Within r²SCAN, the monoclinic Y4C7(0 1 0) surface [No. 14] (outermost layer Y, subsurface C and, on the other side, outermost layer C, subsurface Y) is found to have a mean surface energy of 2.13 J/m² and a mean tensile surface stress averaged over directions of 0.4 N/m.

the monoclinic La3Y13O24(2 1 -1) surface [No. 5] (outermost layer 2 O, subsurface O and, on the other side, outermost layer 3 O, subsurface 6 O) was studied in r²SCAN, where its mean surface energy equals 0.97 J/m², its filled surface states above valence top equals 0.53 eV, its empty surface states below conduction bottom equals 0.33 eV and its mean tensile surface stress averaged over directions equals 0.9 N/m.

Within r²SCAN, the rhombohedral Ni2Fe3Sn(PO4)6(0001) surface [No. 146] (outermost layer Fe (out of FeO3), subsurface Ni, 3 O (out of FeO3) and 3 O and, on the other side, outermost layer Fe (out of FeO3), subsurface 3 O (out of FeO3) and 3 O) is found to have a mean surface energy of 0.84 J/m² and a mean tensile surface stress averaged over directions of -0.3 N/m.

the tetragonal ordered Ge0.5Si0.5O2(1 1 2) surface [No. 82] (outermost layer O, subsurface 2 O and, on the other side, outermost layer O, subsurface GeSi) was studied in r²SCAN, where its mean surface energy equals 1.43 J/m², its filled surface states above valence top equals 2.61 eV, its empty surface states below conduction bottom equals 0.87 eV and its mean tensile surface stress averaged over directions equals -0.3 N/m.